We ran r2SCAN+rVV10 with HSE06 band edges on Si replacing Ga in Al1 Ga3 Sb4 (P-43m) and found that its trap level Et − Ev (+1/0) is 1.05 eV and its donor ionization energy (+1/0) is 0.01 eV.